DFT results

Within RPBE//rev-vdW-DF2, Rh(100) with adsorbed cyclo-C(CHCH₃)CHCHCHCH (remark: the same calculation in rev-vdW-DF2 missed its lab check) is found to have an adsorption energy E_ads (negative = bound) of -2.09 eV and a formation energy relative to CH₄(g) and H₂(g) of 6.94 eV.
Within ωB97M-V//r2SCAN+rVV10, ZrCp(NMe2)3 adsorbed on bare Si0.5Ge0.5(100), with buckled dimers (p(2×2)) (not dissociated, surface concentration 0.82E14 cm-2) (remark: the same calculation in r2SCAN+rVV10 missed its lab check; partly dissociated, with a bond stretched by over 18%; one random arrangement of the alloy) is found to have an adsorption energy (negative if bound) of -3.72 eV.
SiHCl₃* on NiSi(010) (Ni/Si termination, cell with b < a < c) was studied in optB88-vdW//rev-vdW-DF2 (remark: the same calculation in rev-vdW-DF2 missed its lab check; some starts fell apart, so it may be short-lived), where its adsorption energy E_ads (negative = bound) equals -0.98 eV and its E_f [HCl(g)/SiH₄(g)/H₂(g) reference] equals -3.48 eV.
Within r2SCAN+rVV10//rev-vdW-DF2, MoO2(acac)2 adsorbed on Mo(110) precovered with 9.1 O per nm² (1.75 nm² cell, acac: acetylacetonate) (remark: the same calculation in rev-vdW-DF2 missed its lab check on clean surfaces) is found to have an adsorption energy E_ads (negative = bound) of -5.72 eV.